First-principles data

- Sr4In2P (space group I41/amd): r²SCAN density 3.862 g/cm³, mean distance to the nearest neighbour 3.071 Å, lattice constant a 5.704 Å, lattice constant c 32.31 Å, mean distance from the P site to its 6 nearest neighbours 2.873 Å
- CdO₅PtSr₂ (space group Immm): r²SCAN density 7.091 g/cm³, mean distance to the nearest neighbour 2.182 Å, lattice constant a 3.886 Å, lattice constant b 5.869 Å, lattice constant c 11.56 Å
- CuNi₅Sb₂ (space group R3̄m): r²SCAN density 9.742 g/cm³, mean distance to the nearest neighbour 2.536 Å, lattice constant a 4.163 Å, lattice constant c 20.46 Å, mean distance from the Sb site to its 8 nearest neighbours 2.553 Å
- AuMgPtTa (space group I4̄m2): r²SCAN density 14.94 g/cm³, mean distance to the nearest neighbour 2.804 Å, lattice constant a 5.850 Å, lattice constant c 15.52 Å
- In3GaO (space group Pm-3m): PBEsol density 6.731 g/cm³, mean distance to the nearest neighbour 2.563 Å, lattice constant a 4.734 Å, mean distance from the In site to its 2 nearest neighbours 2.367 Å
- W5Mo4Fe (space group P4/mmm): PBEsol density 14.95 g/cm³, mean distance to the nearest neighbour 2.689 Å, lattice constant a 3.133 Å, lattice constant c 15.38 Å, mean distance from the W site to its first shell of neighbours 2.786 Å
- TiSi4C4Sn (space group Cm): r²SCAN density 3.951 g/cm³, mean distance to the nearest neighbour 1.911 Å, lattice constant a 10.41 Å, lattice constant b 3.141 Å, lattice constant c 8.781 Å, β of the conventional cell 106.9 °
- W3Si5C8 (space group P3m1): r²SCAN density 7.221 g/cm³, mean distance to the nearest neighbour 1.917 Å, lattice constant a 3.096 Å, lattice constant c 21.83 Å, mean distance from the W site to its 4 nearest neighbours 2.054 Å
- In3S4 (space group P-43m): r²SCAN density 4.024 g/cm³, mean distance to the nearest neighbour 2.539 Å, lattice constant a 5.799 Å, shortest distance from In to another atom 2.539 Å
- Hg2MgZnSe4 (space group Ama2): HSE06 density 6.206 g/cm³, mean distance to the nearest neighbour 2.537 Å, lattice constant a 8.508 Å, lattice constant b 8.474 Å, lattice constant c 11.98 Å
- Al₂O₇Sn₂ (space group C2/c): r²SCAN density 4.712 g/cm³, mean distance to the nearest neighbour 1.840 Å, lattice constant a 7.833 Å, lattice constant b 7.207 Å, lattice constant c 10.43 Å, β of the conventional cell 105.1 °
- CaO₈Pt₄ (space group R3̄m): r²SCAN density 8.292 g/cm³, mean distance to the nearest neighbour 2.089 Å, lattice constant a 6.372 Å, lattice constant c 16.21 Å, mean distance from the Pt site to its 6 nearest neighbours 2.090 Å